{"compound": "amorphous SiO2 with 4.1 Si-CH3 per nm²", "system": "surface Si atom (bonded to 3 O, and to O of the adsorbate; 2.0 Å below the adsorbate-free surface's top heavy atom) beside reacted HCOOH (turned into C2H5O2 (with CH3 from the slab, on Si)), coverage 0.69 per nm²", "method": "PBEsol ΔSCF on r2SCAN+rVV10 geometries", "remark": "its lab check passed, but had no case like this; one small patch, and a learned potential made the glass; other products may be lower", "core-level Si 2p3/2 binding energy (from the vacuum level of the adsorbate-free surface, calibrated to one measured line) [eV]": 107.75, "core-level Si 2p3/2 binding-energy shift (relative to the substrate's own line) [eV]": -0.09}
{"compound": "Si(111):H with a single H on every topmost Si atom", "system": "surface Si atom (bonded to 2 Si, and to 2 O and Ru of the adsorbate; 0.1 Å above the adsorbate-free surface's top heavy atom; one of 2 alike) beside reacted RuO4 (split into Ru (on Si), 2 × OH (with H from the slab, on Si) and 2 × O (on Si)), adsorption density 0.87 nm⁻²", "method": "HSE06 ΔSCF on r2SCAN+rVV10 geometries", "remark": "its lab check passed, but had no case like this; other products may be lower", "core-level Si 2p3/2 binding energy (from the vacuum level of the adsorbate-free surface, calibrated to one measured line) [eV]": 105.23, "core-level Si 2p3/2 binding-energy shift (relative to the substrate's own line) [eV]": 1.17}